Calculated properties

HSE06 run on NiCu4Al2 [R-3m] finished: density of electronic states g(E) within roughly 0.2 eV on either side of the Fermi level = 0.251 states/eV per atom
r²SCAN run on Ti4GaSn [P-6m2, No. 187] finished: density of electronic states g(E) within roughly 0.2 eV on either side of the Fermi level = 0.904 states/eV per atom
HSE06 run on In2Al3N4P [I-4m2, No. 119] finished: density of electronic states g(E) within roughly 0.2 eV on either side of the Fermi level = 0.026 states/eV per atom
rev-vdW-DF2 run on HfTe2 (hafnium ditelluride) [P63mc, No. 186], +0.8% (0001) biaxial strain finished: density of electronic states g(E) within roughly 0.2 eV on either side of the Fermi level = 0.288 states/eV per atom, elastic strain energy = 0.820 meV atom⁻¹, mean in-plane normal stress in the tension-positive convention = 0.572 GPa
PBEsol run on PtPdSi2 [P21/m], +2.4% biaxial strain in the (010) plane finished: density of electronic states g(E) within roughly 0.2 eV on either side of the Fermi level = 0.264 states/eV per atom, elastic strain energy = 9.921 meV atom⁻¹, mean in-plane normal stress in the tension-positive convention = 4.319 GPa
PBEsol run on Nb2W3Mo4 [P-3m1, No. 164] finished: density of electronic states g(E) within roughly 0.2 eV on either side of the Fermi level = 0.429 states/eV per atom
PBEsol+D3(BJ) run on Sr2Zn3Al5 [P-4m2, No. 115], -1.5% (110) biaxial strain (remark: doubtful) finished: density of electronic states g(E) within roughly 0.2 eV on either side of the Fermi level = 0.345 states/eV per atom
HSE06 run on Ba2Li6In [P-3m1, No. 164], under uniaxial strain of +3% in the [0001] direction (remark: doubtful: the k-mesh, or the interpolation on it, may be too coarse) finished: density of electronic states g(E) within roughly 0.2 eV on either side of the Fermi level = 0.408 states/eV per atom, elastic strain energy = 0.967 meV atom⁻¹, axial stress under uniaxial loading (tensile positive) = 0.527 GPa
r²SCAN run on ScCr4C4 [I4/m, No. 87] finished: density of electronic states g(E) within roughly 0.2 eV on either side of the Fermi level = 0.744 states/eV per atom
PBEsol run on Hf5N4 [I4/m], -1.2% biaxial strain in the (110) plane (remark: doubtful: the k-mesh, or the interpolation on it, may be too coarse) finished: density of electronic states g(E) within roughly 0.2 eV on either side of the Fermi level = 0.435 states/eV per atom
PBEsol run on BaCu3O4 [Cmmm, No. 65], -2.25% uniaxial deformation along [100], cell otherwise fixed finished: density of electronic states g(E) within roughly 0.2 eV on either side of the Fermi level = 0.333 states/eV per atom, DOS spin polarization near EF = 1.97 %, axial stress under uniaxial loading (tensile positive) = -6.283 GPa
PBEsol run on Ti2Ir6B [Fm-3m, No. 225] finished: density of electronic states g(E) within roughly 0.2 eV on either side of the Fermi level = 0.353 states/eV per atom
HISS run on NbF4 (niobium tetrafluoride) [I4/mmm, No. 139], +3% (001) biaxial strain finished: density of electronic states g(E) within roughly 0.2 eV on either side of the Fermi level = 0.305 states/eV per atom
LAK run on NiAs-type IrSn finished: density of electronic states g(E) within roughly 0.2 eV on either side of the Fermi level = 0.375 states/eV per atom, mean Fermi velocity ⟨vF⟩ = 8.206 10⁵ m/s
PBEsol run on Zr2CoNiPb2 [P-4m2] finished: density of electronic states g(E) within roughly 0.2 eV on either side of the Fermi level = 1.047 states/eV per atom, DOS spin polarization near EF = -34.34 %, shear modulus (VRH average) = 49.98 GPa, aggregate Young's modulus Y (VRH) = 132.2 GPa, elastic stiffness c11 = 186.5 GPa, elastic stiffness c12 = 109.8 GPa
LDA run on W2NbGe2 [P4/mbm, No. 127], in the unit cell of Hf2NbGe2 finished: density of electronic states g(E) within roughly 0.2 eV on either side of the Fermi level = 0.887 states/eV per atom
MVS run on OsCoSn4 [I422, No. 97] finished: density of electronic states g(E) within roughly 0.2 eV on either side of the Fermi level = 0.515 states/eV per atom
PBEsol run on VCu7Ge2 [I4/mmm] finished: density of electronic states g(E) within roughly 0.2 eV on either side of the Fermi level = 0.595 states/eV per atom, DOS spin polarization near EF = 22.84 %, largest single-site spin moment (m_max) = 1.958 μB
PBEsol run on KHg4Bi3 [P4/mmm, No. 123], (001) in-plane biaxial strain of -4.5%, no out-of-plane cell relaxation (remark: doubtful) finished: density of electronic states g(E) within roughly 0.2 eV on either side of the Fermi level = 0.409 states/eV per atom
PBEsol run on HgBe4S2Te3 [R3m, No. 160] finished: density of electronic states g(E) within roughly 0.2 eV on either side of the Fermi level = 0.119 states/eV per atom
HSE06 run on MgLaAgSi2 [I-4m2, No. 119] finished: density of electronic states g(E) within roughly 0.2 eV on either side of the Fermi level = 0.333 states/eV per atom
LAK run on Pb2HgSeTe2 [I4/mmm] finished: density of electronic states g(E) within roughly 0.2 eV on either side of the Fermi level = 0.155 states/eV per atom
r²SCAN run on MoCr5AlGa [Pmm2] finished: density of electronic states g(E) within roughly 0.2 eV on either side of the Fermi level = 0.656 states/eV per atom
LDA run on Mo2NbGe2 [P4/mbm, No. 127] (remark: doubtful) finished: density of electronic states g(E) within roughly 0.2 eV on either side of the Fermi level = 0.867 states/eV per atom